CrSnO₄ (I4̄m2, #119) by r2SCAN+U => electrons per atom (filled shells, O 2p) 4.9, band centre from the Fermi level (filled shells, O 2p) -3.17 eV
Na2CuGaF7 (C2/c) by r2SCAN+U => electrons per atom (filled shells, F 2p) 5.7, band centre from the valence band top (filled shells, F 2p) -3.14 eV
Hf₄ZnC₂Sb (P6̄m2, #187) by DFT (r2SCAN) => electrons per atom (filled shells, Hf 5d) 3.1, electrons per atom (filled shells, Zn 3d) 9.9, band centre from the Fermi level (filled shells, Zn 3d) -6.86 eV, electrons per atom (filled shells, C 2p) 3.3, band centre from the Fermi level (filled shells, C 2p) -3.69 eV, electrons per atom (filled shells, Sb 5s) 1.5
Ag3Zn7Al2 (P2/m) by DFT (r2SCAN) => electrons per atom (filled shells, Ag 4d) 9.8, band centre from the Fermi level (filled shells, Ag 4d) -5.48 eV, electrons per atom (filled shells, Zn 3d) 10, band centre from the Fermi level (filled shells, Zn 3d) -7.97 eV, electrons per atom (filled shells, Al 3p) 2.9, band centre from the Fermi level (filled shells, Al 3p) -3.71 eV
MgMo₃S₄ (P1̄, #2) by DFT (r2SCAN) => electrons per atom (filled shells, Mo 4d) 5.2, band centre from the valence band top (filled shells, Mo 4d) -2.63 eV, electrons per atom (filled shells, S 3p) 4.7, band centre from the valence band top (filled shells, S 3p) -4.11 eV
Heusler GdAg₂In by DFT (r2SCAN) => electrons per atom (filled shells, In 5s) 1.2, band centre from the Fermi level (filled shells, In 5s) -5.86 eV, electrons per atom (filled shells, In 5p) 2.6, band centre from the Fermi level (filled shells, In 5p) -2.33 eV
elpasolite Cs₂LiCeCl₆ by r2SCAN+U => electrons per atom (filled shells, Cs 5p) 6.0, band centre from the valence band top (filled shells, Cs 5p) -7.98 eV, electrons per atom (filled shells, Ce 5d) 1.6, electrons per atom (filled shells, Ce 4f) 1.2, band centre from the valence band top (filled shells, Ce 4f) -0.26 eV, electrons per atom (filled shells, Cl 3p) 5.6
Y3Mg3PdGe2 (P-62m) by DFT (r2SCAN) => electrons per atom (filled shells, Ge 4p) 3.6, band centre from the Fermi level (filled shells, Ge 4p) -2.28 eV
YOF (Fddd, #70) by DFT (r2SCAN) => electrons per atom (filled shells, Y 4d) 1.1, band centre from the valence band top (filled shells, Y 4d) -2.27 eV, electrons per atom (filled shells, O 2p) 5.0, band centre from the valence band top (filled shells, O 2p) -1.06 eV, electrons per atom (filled shells, F 2p) 5.6, band centre from the valence band top (filled shells, F 2p) -3.27 eV
V₅Ni₄Pt (P4/mmm, #123) by DFT (r2SCAN) => electrons per atom (filled shells, V 3d) 4.0, band centre from the Fermi level (filled shells, V 3d) -1.89 eV, electrons per atom (filled shells, Ni 3d) 8.8, band centre from the Fermi level (filled shells, Ni 3d) -2.46 eV, electrons per atom (filled shells, Pt 5d) 8.8, band centre from the Fermi level (filled shells, Pt 5d) -4.48 eV
Hf₂FeCoIr₂Al₂ (P4̄m2, #115) by DFT (r2SCAN) => electrons per atom (filled shells, Ir 5d) 8.0, band centre from the Fermi level (filled shells, Ir 5d) -3.67 eV, electrons per atom (filled shells, Al 3p) 2.4, band centre from the Fermi level (filled shells, Al 3p) -3.87 eV
Sr₂InZrS₅ (Cmc2₁, #36) by DFT (r2SCAN) => electrons per atom (filled shells, In 5s) 0.9, band centre from the valence band top (filled shells, In 5s) -8.63 eV, electrons per atom (filled shells, In 5p) 1.6, electrons per atom (filled shells, Zr 4d) 2.8, electrons per atom (filled shells, S 3p) 5.0, band centre from the valence band top (filled shells, S 3p) -4.24 eV